Simulation summary

NaCuS (space group P4/nmm, no. 129) was studied in r²SCAN, where its volume equals 16.7 Å³/atom.
Within PBE, NbC (space group P63/mmc, no. 194) (in the NbN lattice) is found to have an average DOS within approximately ±0.2 eV of the Fermi level of 0.231 states/eV per atom.
Within r2SCAN+rVV10, Ta3WC4 (space group C2/c, no. 15) (remark: doubtful: it includes the strain energy of another functional's geometry) is found to have an E_f of -0.49 eV per atom.
HfTa2N3 (space group P2/m, no. 10) was studied in r²SCAN, where its ⟨d_NN⟩ (Ta site, 6-fold coordination) equals 2.220 Å.
Within PBE, ordered Ge0.25Si0.75 (space group P-4m2, no. 115) ((001)-plane biaxial strain: -1.5%) is found to have a volume of 20.7 Å³/atom.
Within PBE+D3(BJ), ordered InTe0.5Se0.5 (space group R3m, no. 160) is found to have an E_f of -0.36 eV per atom.
Within SCAN, a 2D sheet of TiSn2S6 is found to have a CBM depth below vacuum of 5.82 eV.
Within HSE03, HgZn3SeTe3 (space group P3m1, no. 156) (at a pressure of 3 GPa) is found to have a theoretical E_g (direct) of 0.658 eV.
W3MoS4Se4 (space group Cm, no. 8) was studied in PBE+D3(BJ), where its harmonic mean of the directional hole effective masses equals 0.780 m0.
RbO4Cl (space group Cmcm, no. 63) was studied in r²SCAN, where its theoretical band gap equals 6.27 eV.
A sheet of As2Se3 (-1.2% uniaxial strain along a shortest lattice vector) was studied in PBEsol, where its CBM depth below vacuum equals 4.30 eV.
Al2B3Sb5 (space group R3m) was studied in PBEsol, where its E_f equals 0.35 eV per atom.